Task: estimate the DFT (PBEsol) result for CaZn₃Al₄ in P4/mmm (remark: without LO-TO splitting).
Answer: ω_max(Γ) 299 cm^-1

Q: What does DFT (r2SCAN) give for TaNi2Si2 in I4/mmm (remark: without LO-TO splitting)?
A: The ω_max(Γ) is 564 cm^-1.